Compound; System; Functional; Remark; Result
diffusion of Ru along the Cu(111)–TaN(0001) coincidence boundary, with N-terminated WC-type TaN; lattices matched 4:3 by surface cells, in-plane rotation 30°, TaN lattice strained to fit by -0.6% and -0.6%; DFT-r2SCAN; "this method missed its lab check; an idealized interface"; segregation energy referenced to the solute's lowest-energy site in bulk Cu (negative values favor segregation) -0.24 eV
interphase-boundary diffusion of O along coincidence-matched Cu(111)/Al-terminated α-Al2O3(0001); lattices matched 13:4 by surface cells, in-plane rotation 13.9°, Al2O3 lattice strained to fit by -4.2% and -4.2%; DFT-r2SCAN; "this method missed its lab check; an idealized interface; the cell's two interfaces act on each other across the thin layer"; segregation energy referenced to the solute's lowest-energy site in bulk Cu (negative values favor segregation) -2.83 eV
Si diffusion along the coincidence interface of Cu(111) with bcc Ta(110); 14:10 coincidence cell, rotation angle 10.2°, Ta strained by 3.1% and -2.7%; RPBE; "the same calculation in r2SCAN missed its lab check; an idealized interface"; segregation energy referenced to the solute's lowest-energy site in bulk Cu (negative values favor segregation) -0.34 eV
H-doped Σ7 (111) twist grain boundary in fcc Cu; GB solute coverage = 0.86 atoms nm⁻²; DFT-PBEsol; the same calculation in r2SCAN missed its lab check; E_seg at the most stable site (reference: most stable site in bulk Cu, negative = bound) -0.16 eV